We ran PBEsol on rescaled r2SCAN geometries on the I_i defect in AlIr [Pm-3m, no. 221] (in equilibrium with I2 at 1 bar, compound phases excluded) (remark: not checked against measurements; the real crystal is probably full of vacancies, unlike this ideal one; the small cell strains the interstitial, raising its energy) and found that its log10 of the iodine solubility (atoms per host atom) at 100 °C is -181.7, its log10 of the iodine solubility (atoms per host atom) at 400 °C is -102.8 and its log10 of the iodine solubility (atoms per host atom) at 800 °C is -66.1. When the I_i defect in RhAl (rhodium aluminide) [Pm-3m, no. 221] (in equilibrium with I2 at 1 bar, compound phases excluded) is calculated with RPBE on rescaled r2SCAN geometries (remark: not checked against measurements; the small cell strains the interstitial, raising its energy), the log10 of the iodine solubility (atoms per host atom) at 100 °C is -159.5, the log10 of the iodine solubility (atoms per host atom) at 400 °C is -90.4 and the log10 of the iodine solubility (atoms per host atom) at 800 °C is -58.4. We ran DFT (r2SCAN) on vacancy-trapped iodine in Mo [Im$\bar{3}$m, #229] (exposed to I2 gas at 1 bar, equilibrium vacancy population, compound formation suppressed) (remark: not checked against measurements) and found that its log10 of the iodine solubility (atoms per host atom) at 100 °C is -53.5, its log10 of the iodine solubility (atoms per host atom) at 400 °C is -31.8 and its log10 of the iodine solubility (atoms per host atom) at 800 °C is -21.7.